Simulation summary

Crystal; Space group; Method; Density [g/cm³]; Energy above competing phases [meV/atom]; Cohesive energy [eV/atom]; States at Fermi level [per eV per atom]
Rb2CdIn4As; No. 99; r2SCAN+rVV10; 5.61; 41; 2.39; 0.23